Calculated properties

1. rhombohedral Sb2SeTe2 (R3m), two-dimensional (2D) nanosheet, 1 monolayer: PET-MAD-S 1.6+D3(BJ) (machine-learned potential) E_form -0.1 eV atom⁻¹
2. PbSe (Cmcm), sheet, 1 layer: DFT (LDA) VBM depth below vacuum 4.6 eV